Calculations on ordered Cd0.5Zn0.5O [Pmc2_1, no. 26] with PET-OMat-S (machine-learned potential) yield an orientation-averaged phonon thermal conductivity at room temperature of 10.62 W m⁻¹ K⁻¹ and an isotopically pure lattice thermal conductivity κ_pure at room temperature, averaged over x, y and z of 11.15 W m⁻¹ K⁻¹.
Calculations on ZnTe [F-43m] with DFT (r2SCAN) yield an orientation-averaged phonon thermal conductivity at room temperature of 20.41 W m⁻¹ K⁻¹ and an isotopically pure lattice thermal conductivity κ_pure at room temperature, averaged over x, y and z of 21.39 W m⁻¹ K⁻¹. In the lab, it shows a thermal conductivity of 0.18 W/(cm K) (cubic, 300 K).